First-principles data

SCAN run on Cd₂SSe in P4̄m2, no. 115 (remark: doubtful: it includes the strain energy of another functional's geometry) finished: energy of formation = -0.74 eV/atom
hybrid DFT (HSE06) run on TiTaSb in I4/mmm, no. 139 finished: energy of formation = -0.42 eV/atom
DFT (LDA) run on Nb2Ge3 in I4/mmm finished: energy of formation = -0.27 eV/atom
DFT (r2SCAN) run on W₃Hg in Pm3̄n, no. 223 finished: energy of formation = 0.65 eV/atom
DFT (LDA) run on Y₄Se₃STe₂ in C2, no. 5 finished: energy of formation = -1.79 eV/atom
SevenNet-0 (machine-learned potential) run on SrScPt₂Zn in I4̄m2, no. 119 finished: energy of formation = -0.91 eV/atom
PET-OMat-S (machine-learned potential) run on Au2CuSn in P4/mmm finished: energy of formation = -0.01 eV/atom
MS1 run on Cd₄PbS₅ in I4/mmm, no. 139 finished: energy of formation = -0.46 eV/atom
DFT-PBEsol run on YGaP2 in P-4m2 finished: energy of formation = -0.55 eV/atom
hybrid DFT (HSE06) run on In₂Ga₂BN₅ in R3m, no. 160 (remark: doubtful: it includes the strain energy of another functional's geometry) finished: energy of formation = -0.04 eV/atom
DFT (LDA) run on LiGeAs in R3̄m, no. 166 (remark: doubtful: it includes the strain energy of another functional's geometry) finished: energy of formation = -0.28 eV/atom
BLYP run on CuPN2 in I-42d finished: energy of formation = -0.12 eV/atom
rVV10 run on InSbTe2Se in P21/m finished: energy of formation = -0.10 eV/atom
rev-vdW-DF2 run on IrPdGe in P-62m finished: energy of formation = -0.15 eV/atom
PET-MAD-S 1.6 (machine-learned potential) run on ZrRhPtAu in Pmmm, no. 47 finished: energy of formation = -0.81 eV/atom
r2SCAN+D4+SOC run on La2Lu2S4TeSe in C2 finished: energy of formation = -2.26 eV/atom